r2SCAN+rVV10 run on SnCF8 [P-42m] finished: theoretical Eg^dir = 3.84 eV
HSE06 hybrid DFT run on monoclinic Ca2O7Sb2 [P21, monoclinic] finished: theoretical Eg^dir = 2.09 eV
r2SCAN+U run on orthorhombic AgCaCoF6 [Pca21, orthorhombic] finished: theoretical Eg^dir = 0.68 eV
r2SCAN+rVV10 run on monoclinic ordered Sn0.5Si0.5O2 [P21, monoclinic] finished: theoretical Eg^dir = 1.77 eV